Computed values

surface decomposition of Ru(PF3)* to Ru* + PF3* over Ru(0001) | RPBE//rev-vdW-DF2 (remark: this method puts whole depositions too far uphill; a bond is so stretched that an adsorbate may be little more than its pieces; a ligand is bound by another atom than usual) | reaction energy (each species adsorbed separately): -0.13 eV
fourth transition state in the aqueous cleavage of the Si-O bond of SiF3-OAs(OH)2 (a cluster model of arsenic-doped oxide) by HF with H3O⁺, 3 further explicit waters, etchant at 1 mol/L, its parts already together, associative path; at this point: Si-O breaks | ωB97M-V/SMD//B3LYP-D4 | Si-O Wiberg bond order (bond to the leaving group): 0.05 | intrinsic atomic orbital charge on the central Si: 2.07 e | intrinsic atomic orbital charge on the leaving O: -0.77 e
HfO2/SiO2 on Si0.75Ge0.25(001) pseudomorphically strained to Si, mean line of the regular O atoms inside the amorphous SiO2 on the channel's lower face in a stack | HSE06 ΔSCF (remark: one small model of the interface; the alloy is an ordered stand-in; includes this model's interface dipole) | core-level O 1s binding energy (from the valence band maximum of Si0.75Ge0.25, calibrated to one measured line): 532.28 eV
Mo3Al in #223, ruthenium dopant on a molybdenum site | r²SCAN (remark: not checked against measurements) | formation energy relative to that of Ru's most stable site (extreme Mo-rich limit, where a native defect costs no energy): 0.32 eV | formation energy relative to that of Ru's most stable site (extreme Al-rich limit, where a native defect costs no energy): 0.00 eV | formation energy relative to that of Ru's most stable site (chemical potentials midway between their two extremes): 0.00 eV
gas-phase ion-pair formation e⁻ + In(OiPr) → In⁺ + OiPr⁻ + e⁻ | B2GP-PLYP-D3(BJ)//ωB97X-D3(BJ) (remark: not checked against measurements) | thermochemical threshold energy at 0 K: 7.55 eV
AlMe3 adsorbed on bare θ-TaN(0001), ending in Ta, molecular adsorbate, areal density 1.12 nm⁻² | rev-vdW-DF2 (remark: the surface is metastable, as it has a lower form; at best metastable, as a reacted form is lower in r2SCAN+rVV10) | shortest bond from adsorbate Al to surface Ta: 2.77 Å
Sn-doped Si3Ge (P-4m2, 1.56% of Ge sites substituted, 1.9×10²⁰ cm⁻³), ordered alloy phase, periodic dopants in the neutral charge state, undoped r2SCAN lattice vectors, spin-orbit effects omitted | TASK on r2SCAN geometries (remark: the same calculation in HSE06 missed its lab check) | calculated change in the band gap on doping (between the host-like band edges): -0.010 eV
antipolar orthorhombic ZrO2 (space group Pbca) in which gadolinium and titanium substitute for 12.5% and 6.25% of the cations, respectively, and 3.12% of the oxygen sites are left empty to compensate, fully relaxed Zr26Gd4Ti2O62 supercell, one special quasi-random structure | PBEsol (remark: not checked against measurements) | shortest edge of the pseudocubic cell: 5.067 Å | middle edge of the pseudocubic cell: 5.124 Å | longest edge of the pseudocubic cell: 5.258 Å
zinc-blende GaAs in F-43m, S on As's site, charge +1, atom: Ga with 3 As at 2.44 Å and 1 S at 2.49 Å, 2.5 Å from the defect | r²SCAN | Bader charge of Ga (ground state): 0.75 e | change in the Bader charge of Ga (from the perfect crystal): 0.08 e
amorphous In-Ga-Zn oxide (In:Ga:Zn = 1:4:1), In atom (with a share of the trapped electrons; neighbours O at 2.11, 2.14, 2.15, 2.31 and 2.51 Å; nearest metal In at 2.92 Å; 2.91 Å from the defect) at interstitial H (charge -1; as a hydroxyl; nearest metals Ga at 2.4 Å, Zn at 2.6 Å, In at 2.8 Å, In at 2.9 Å and Ga at 3.2 Å) | r2SCAN ΔSCF (remark: not checked against measurements; a learned potential made the glass; metals trap two of the electrons, and in HSE06 such forms are almost never as stable as charge +1; without the cell's charged background, about 0.2 eV higher per unit of positive charge) | core-level In 3d binding-energy shift (relative to its element's mean in the defect-free film): -0.62 eV
B2 ScAg in #221 | r2SCAN with spin–orbit coupling (remark: not checked against measurements) | ballistic conductance per area (across the (001) plane): 0.678 ×10¹⁵ S/m² | ballistic conductance per area (across the (110) plane): 0.759 ×10¹⁵ S/m² | ballistic conductance per area (across the (111) plane): 0.801 ×10¹⁵ S/m² | ballistic conductance per area (mean over all planes): 0.754 ×10¹⁵ S/m²
W5Si3 in I4/mcm, 0.2 at.% excess Si | RPBE + transition-state theory with r2SCAN vibrations (remark: the same calculation in r2SCAN missed its lab check on diffusion in compounds; leaves out a mechanism that could be faster; a lower path may exist) | Arrhenius activation energy at 300 °C of the net-transport (not tracer) diffusivity of whole formula units (in the basal plane): 4.73 eV | log10 of the net-transport (not tracer) diffusivity of whole formula units in cm²/s at 100 °C (in the basal plane): -65.8 | log10 of the net-transport (not tracer) diffusivity of whole formula units in cm²/s at 300 °C (in the basal plane): -43.5 | log10 of the net-transport (not tracer) diffusivity of whole formula units in cm²/s at 400 °C (in the basal plane): -37.3
Ir thermal ALD on the Ir(111) surface with Ir(acac)3 as the precursor and B2H6 as the co-reactant, doses: 10 Pa for 2 s then 100 Pa for 10 s, with 5 s purges, acac: acetylacetonate | a mean-field microkinetic model on optB88-vdW//rev-vdW-DF2 (worse than guessing on published processes) (remark: this model missed its lab check; the model has no sink for the precursor's carbon, so any that stays limits growth; saturation is unsure, as dense layers rebuild the surface; no growth of Ir, with solid B favoured; that may be false, as this functional puts deposition too far uphill) | net Ir growth per cycle (100 °C): 0.00 atoms/nm² | net Ir growth per cycle (200 °C): 0.00 atoms/nm² | net Ir growth per cycle (300 °C): 0.00 atoms/nm² | net Ir growth per cycle (400 °C): 0.00 atoms/nm²
reduced-density amorphous InGaZnO4 (ρ = 5.24 g cm⁻³), O atom (bonded to 1 Ga and 2 Zn; 3.99 Å from the defect) at interstitial H (charge +1; as a hydroxyl; nearest metals Ga at 2.4 Å, Zn at 2.7 Å, Zn at 2.9 Å, Zn at 2.9 Å and Ga at 3.1 Å) | HSE06 on r2SCAN geometries (remark: such values missed their lab check; a learned potential made the glass; the sign means little, as η is near 1) | quadrupole coupling C_Q of ¹⁷O: 4.46 MHz
a free-standing (101) film of 8 cation layers cut from polar orthorhombic (Pca21) Hf0.5Zr0.5O2, polar axis c, Hf and Zr in alternate planes, with 1 × (F⁻ added on the positive face and H⁺ added on the negative face) per 37 Å² cell | HSE06 on r2SCAN+rVV10 geometries (remark: this method missed its lab check; sensitive to the arrangement of H; the k-mesh can miss a band edge) | ionisation energy (from the bulk band edge, polarization's positive face): 7.72 eV | ionisation energy (from the bulk band edge, polarization's negative face): 6.78 eV
cadmium selenide (CdSe) in #186, (11-20) PSF, rigid-body shift (1/2)[1-101] | HSE06 on r2SCAN geometries (remark: not checked against measurements) | fault energy: 212 mJ/m²